Task: estimate the hybrid DFT (HSE06) result for an N vacancy near the interface of Si3N4 on Si(001) (0.3 Å into the amorphous Si3N4 from interface 1, at a site bonded to 3 Si) (remark: one site in one model; the carrier is trapped on other atoms nearby; the defect moves or rebonds away from this site).
Answer: net spin moment (charge state 0) 1 μB, shortest distance across the vacancy, Si-Si (charge state 0) 2.54 Å and largest Hirshfeld spin of one atom, on Si (charge state 0) 0.41 μB

Q: What does hybrid DFT (HSE06) give for an adatom of Cu on free-standing monolayer 1T-HfS2 (remark: a carrier spreads over the cell; such sites, shapes and spins missed their lab check)?
A: The net spin moment (charge 0) is 1 μB, the distance from the Cu atom to its nearest neighbour, S (charge 0) is 2.24 Å, the height of the Cu atom above the sheet's outer atomic plane (charge 0) is 0.61 Å and the Bader charge of the Cu atom (charge 0) is 0.47 e.

Q: What does DFT (r2SCAN) give for an interstitial Li in 42% H a-SiC:H (+1 charge state, average over supercells) (remark: the glass is a bond-switching model)?
A: The net spin moment (at the start of migration) is 0 μB, the distance from Li to its nearest atom (at the start of migration) is 1.89 Å and the strain energy of the glass (at the start of migration) is -0.18 eV.

Task: estimate the hybrid DFT (HSE06) result for a vacancy of P beside a vacancy of P in the same plane in free-standing monolayer phosphorene (remark: such sites, shapes and spins missed their lab check).
Answer: net spin moment (charge 0) 0.0 μB and net spin moment (charge -1) 1 μB

Task: estimate the hybrid DFT (HSE06) result for interstitial O near the interface of amorphous HfO2 on amorphous InGaZn4O7 (1.2 Å into the amorphous HfO2 from interface 1, bonded to 2 O at charge +2, bonded to 2 Hf + 1 Zn at charge -2) (remark: one site in one model; the defect moves or rebonds away from this site).
Answer: net spin moment (charge state -2) 0.00 μB, length of the O atom's shortest bond, to Hf (charge state -2) 1.979 Å and intrinsic atomic orbital (IAO) charge of the O atom (charge state -2) -0.87 e

Q: What does hybrid DFT (HSE06) give for O vacancy near the amorphous Al2O3/amorphous InGaZn4O7 interface (site with 1 Ga and 3 Zn neighbors in amorphous InGaZn4O7, 5.0 Å away from interface 1) (remark: one site in one model)?
A: The net spin moment (charge state +2) is 0.00 μB and the shortest distance across the vacancy, Zn-Zn (charge state +2) is 3.39 Å.

Task: estimate the hybrid DFT (HSE06) result for an O vacancy with 2 N in place of 2 O beside it near the interface of amorphous SiO2 on amorphous InGaZnO4 (model 2) (6.6 Å into the amorphous InGaZnO4 from interface 1) (remark: one site in one model; the defect moves or rebonds away from this site).
Answer: net spin moment (charge state +3) 1 μB and largest Hirshfeld spin of one atom, on N (charge state +3) 0.52 μB

Task: estimate the hybrid DFT (HSE06) result for a Ga dangling bond (backed by three As) with added F near the interface of Al2O3 on In0.5Ga0.5As(110) (1.1 Å deep in In0.5Ga0.5As, from interface 1 at its top (110) face bordering Al2O3) (remark: one site in one model; the passivant also bonds to other atoms).
Answer: net spin moment (charge state 0) 0.00 μB, length of the F atom's shortest bond, to Al (charge state 0) 1.827 Å and intrinsic atomic orbital (IAO) charge of the F atom (charge state 0) -0.51 e

Task: estimate the hybrid DFT (HSE06) result for Se atom adsorbed on the surface of a freestanding 1T-ZrSe2 monolayer (remark: such sites, shapes and spins missed their lab check).
Answer: net spin moment (charge +2) 0.0 μB, net spin moment (charge +1) 1 μB, net spin moment (charge 0) 0.0 μB, net spin moment (charge -1) 1 μB and net spin moment (charge -2) 0.0 μB

Task: estimate the hybrid DFT (HSE06) result for a Ge vacancy near the interface of coherently strained Si0.5Ge0.5 on a Si(001) substrate (7.8 Å into Si0.5Ge0.5 from interface 1, local environment 2 Ge + 2 Si) (remark: one site in one model).
Answer: net spin moment (charge state 0) 0.00 μB and shortest distance across the vacancy, Ge-Ge (charge state 0) 2.93 Å

Task: estimate the HSE06+D3(BJ) result for the oxygen dangling bond (two aluminum neighbors) with added hydrogen close to the interface of amorphous Al2O3 on single-layer MoS2 (z = 2.1 Å into amorphous Al2O3, with z = 0 at interface 2) (remark: one site in one model).
Answer: net spin moment (charge state 0) 0.00 μB

Q: What does hybrid DFT (HSE06) give for oxygen vacancy with 2 incorporated hydrogen atoms near the interface of amorphous Al2O3 on amorphous InGa3Zn2O8 (z = 1.2 Å into amorphous Al2O3, with z = 0 at interface 1) (remark: one site in one model)?
A: The net spin moment (charge state +2) is 0.00 μB.

Q: What does hybrid DFT (HSE06) give for an O vacancy near the interface of monoclinic-phase HfO2(001) on an amorphous SiO2 layer (0.2 Å into the monoclinic HfO2 from interface 1, at a site bonded to 2 Hf + 1 Si) (remark: one site in one model; the defect moves or rebonds away from this site)?
A: The net spin moment (charge state +2) is 0.00 μB and the shortest distance across the vacancy, Si-Hf (charge state +2) is 3.07 Å.

Q: What does hybrid DFT (HSE06) give for a Si dangling bond (backed by one Ge, one O and one Si) near the interface of HfO2/SiO2 on Si0.5Ge0.5(001) strained to Si (0.6 Å into the Si0.5Ge0.5 from interface 1, the upper (001) face of Si0.5Ge0.5 against SiO2) (remark: one site in one model)?
A: The net spin moment (charge state -1) is 0.00 μB, the length of the Si atom's shortest bond, to O (charge state -1) is 1.743 Å and the intrinsic atomic orbital (IAO) charge of the Si atom (charge state -1) is 0.20 e.

Q: What does hybrid DFT (HSE06) give for Mn on W's site beside a vacancy of Se in free-standing monolayer 2H-WSe2 (remark: such sites, shapes and spins missed their lab check)?
A: The net spin moment (charge -2) is 3 μB, the distance from the Mn atom to its nearest neighbour, Se (charge -2) is 2.44 Å and the Bader charge of the Mn atom (charge -2) is 1.02 e.

Q: What does hybrid DFT (HSE06) give for a Si dangling bond (backed by three Si, a centre of the Pb family) with added H near the interface of Si4O5N2 on Si(001) (0.9 Å into the Si from interface 1) (remark: one site in one model)?
A: The net spin moment (charge state 0) is 0.00 μB.

Task: estimate the hybrid DFT (HSE06) result for interstitial H near the interface of Al2O3 on GaN(0001) (2.0 Å into the amorphous Al2O3 from interface 2, the N face, (000-1), of GaN against Al2O3, bonded to 1 O at charge +1, bonded to 2 Al at charge -1) (remark: one site in one model; its depth differs with its charge).
Answer: net spin moment (charge state -1) 0.00 μB, length of the H atom's shortest bond, to Al (charge state -1) 1.661 Å and intrinsic atomic orbital (IAO) charge of the H atom (charge state -1) -0.29 e

Q: What does hybrid DFT (HSE06) give for an interstitial H defect in the near-interface region of a SiO2/4H-SiC(1-100) stack (2.0 Å into the 4H-SiC from interface 1, bonded to 1 C + 1 Si at charge +1, bonded to 1 C at charge -1) (remark: one site in one model)?
A: The net spin moment (charge state 0) is 1 μB, the length of the H atom's shortest bond, to C (charge state 0) is 1.09 Å, the intrinsic atomic orbital (IAO) charge of the H atom (charge state 0) is 0.15 e and the largest Hirshfeld spin of one atom, on Si (charge state 0) is 0.53 μB.

Q: What does hybrid DFT (HSE06) give for an N dangling bond (backed by two Ga and one Al) with O in place of the N near the interface of Al2O3 on Al0.25Ga0.75N(0001) (1.3 Å into the Al0.25Ga0.75N from interface 2, the N face, (000-1), of Al0.25Ga0.75N against Al2O3) (remark: one site in one model)?
A: The net spin moment (charge state 0) is 0.00 μB, the length of the O atom's shortest bond, to Al (charge state 0) is 1.815 Å and the intrinsic atomic orbital (IAO) charge of the O atom (charge state 0) is -0.79 e.

Task: estimate the hybrid DFT (HSE06) result for an O vacancy near the interface, SiO2 on Si3N4 (site in the amorphous Si3N4 film, 0.4 Å off interface 2, CN = 2 (Si)) (remark: one site in one model).
Answer: net spin moment (charge state +2) 0.00 μB and shortest distance across the vacancy, Si-Si (charge state +2) 4.87 Å

Q: What does hybrid DFT (HSE06) give for interstitial H atom in the vicinity of the a-ZrO2/a-Al2O3 interface (amorphous Al2O3 layer, 0.6 Å away from interface 1, bonded to 1 oxygen when the charge is +1 and to 2 zirconium when it is -1) (remark: one site in one model)?
A: The net spin moment (charge state -1) is 0.00 μB, the length of the H atom's shortest bond, to Zr (charge state -1) is 1.972 Å and the intrinsic atomic orbital (IAO) charge of the H atom (charge state -1) is -0.25 e.

Q: What does hybrid DFT (HSE06) give for an O vacancy near the interface of amorphous HfO2 on amorphous Al2O3 (5.2 Å into the amorphous HfO2 from interface 2, at a site bonded to 4 Hf) (remark: one site in one model)?
A: The net spin moment (charge state -2) is 2 μB, the shortest distance across the vacancy, Hf-Hf (charge state -2) is 3.11 Å and the largest Hirshfeld spin of one atom, on Hf (charge state -2) is 0.53 μB.

Task: estimate the hybrid DFT (HSE06) result for oxygen-vacancy–nitrogen complex near the interface of an amorphous Al2O3 film on amorphous In3GaZn2O8 (z = 6.7 Å into amorphous In3GaZn2O8, with z = 0 at interface 2) (remark: one site in one model).
Answer: net spin moment (charge state +4) 1 μB, length of the N atom's shortest bond, to O (charge state +4) 1.279 Å, intrinsic atomic orbital (IAO) charge of the N atom (charge state +4) 0.12 e and largest Hirshfeld spin of one atom, on N (charge state +4) 0.54 μB

Q: What does hybrid DFT (HSE06) give for oxygen vacancy with 2 incorporated fluorine atoms near the interface of amorphous Al2O3 on amorphous InGaZnO4 (z = 1.5 Å into amorphous InGaZnO4, with z = 0 at interface 1) (remark: one site in one model)?
A: The net spin moment (charge state 0) is 0.00 μB.

Q: What does hybrid DFT (HSE06) give for an O vacancy with added H near the interface of orthorhombic Hf0.5Zr0.5O2(100) on amorphous SiO2 (offset 0.3 Å from interface no. 1 toward the interior of the orthorhombic Hf0.5Zr0.5O2) (remark: one site in one model; the passivant doesn't stay bonded at the defect; its depth differs with its charge)?
A: The net spin moment (charge state +3) is 0.00 μB, the length of the H atom's shortest bond, to O (charge state +3) is 0.980 Å and the intrinsic atomic orbital (IAO) charge of the H atom (charge state +3) is 0.41 e.

Q: What does hybrid DFT (HSE06) give for O vacancy near the amorphous Al2O3/amorphous SiO2 interface (site in the amorphous Al2O3 film, 4.4 Å off interface 1, CN = 3 (Al)) (remark: one site in one model)?
A: The net spin moment (charge state -1) is 1 μB, the shortest distance across the vacancy, Al-Al (charge state -1) is 2.56 Å and the largest Hirshfeld spin of one atom, on Al (charge state -1) is 0.22 μB.

Task: estimate the hybrid DFT (HSE06) result for intralayer B interstitial in free-standing monolayer 2H-WS2 (remark: the same atoms are lower as another defect; such sites, shapes and spins missed their lab check).
Answer: net spin moment (charge +1) 0.0 μB, distance from the B atom to its nearest neighbour, S (charge +1) 1.72 Å, Bader charge of the B atom (charge +1) 0.79 e, net spin moment (charge 0) 1 μB, distance from the B atom to its nearest neighbour, S (charge 0) 1.82 Å and Bader charge of the B atom (charge 0) 0.90 e

Task: estimate the hybrid DFT (HSE06) result for Be_Sn defect in a free-standing 1T-SnS2 monolayer (remark: such sites, shapes and spins missed their lab check).
Answer: net spin moment (charge 0) 0.0 μB, distance from the Be atom to its nearest neighbour, S (charge 0) 2.07 Å, Bader charge of the Be atom (charge 0) 1.65 e, net spin moment (charge -1) 1 μB, distance from the Be atom to its nearest neighbour, S (charge -1) 2.12 Å and Bader charge of the Be atom (charge -1) 1.66 e

Q: What does hybrid DFT (HSE06) give for V_N near the interfaces of Si3N4 on polar-terminated GaN (interface 2 between GaN (N face, (000-1)) and amorphous Si3N4, 5.3 Å into the Si3N4, 3 Si nearest neighbours) (remark: one site in one model)?
A: The net spin moment (charge state +3) is 0.00 μB and the shortest distance across the vacancy, Si-Si (charge state +3) is 3.51 Å.

Task: estimate the hybrid DFT (HSE06) result for an O vacancy near the interface of amorphous HfO2 on amorphous InGa3Zn2O8 (0.9 Å into the amorphous HfO2 from interface 2, at a site bonded to 2 Hf + 1 Zn) (remark: one site in one model).
Answer: net spin moment (charge state +1) 1 μB, shortest distance across the vacancy, Zn-Hf (charge state +1) 3.24 Å and largest Hirshfeld spin of one atom, on Zn (charge state +1) 0.33 μB

Task: estimate the hybrid DFT (HSE06) result for V_N–C_B pair in isolated 1L h-BN (remark: such sites, shapes and spins missed their lab check).
Answer: net spin moment (charge 0) 0.0 μB, distance from the C atom to its nearest neighbour, N (charge 0) 1.38 Å, Bader charge of the C atom (charge 0) 0.85 e, net spin moment (charge -1) 1 μB, distance from the C atom to its nearest neighbour, N (charge -1) 1.36 Å and Bader charge of the C atom (charge -1) 0.26 e

Task: estimate the hybrid DFT (HSE06) result for O vacancy near the amorphous HfO2/amorphous In3GaZn2O8 interface (site with 2 Hf and 1 Zn neighbors in amorphous HfO2, 0.1 Å away from interface 1) (remark: one site in one model).
Answer: net spin moment (charge state 0) 0.00 μB and shortest distance across the vacancy, Zn-Hf (charge state 0) 3.06 Å